First-principles data

Crystal  Symmetry  Theory  E_f [eV per atom]  measured
DySCl  Pmmn  r2SCAN+rVV10  -2.55  -
BaAg  Pm-3m  DFT-r2SCAN  -0.23  -
CsAuZn  P4/nmm, no. 129  DFT-r2SCAN  -0.24  -
Zn2NI  Pnma  DFT-r2SCAN  -0.34  -
DyAlO3  P6_3/mmc, no. 194  DFT-r2SCAN  -3.55  DyAlO3 (perovskite, Pnma): formation enthalpy -1794.6 kJ/mol (298 K)
KZr2TaS6  P-31m, no. 162  r2SCAN+rVV10  -1.62  -
TeBr2Cl2  C2/c, no. 15  r2SCAN+rVV10  -0.59  -
TcRu2RhB6  P3m1, no. 156  DFT-r2SCAN  -0.36  -
Ba2Mn2Sb2O  P6_3/mmc, no. 194  r2SCAN+rVV10  -1.40  -
CaSn6Te2  P-3m1, no. 164  DFT-PBEsol  -0.33  -
NbIrB  Pnma, no. 62  DFT-r2SCAN  -0.64  -
K3Na5Ti4O12  P1, no. 1  r2SCAN+rVV10  -2.69  -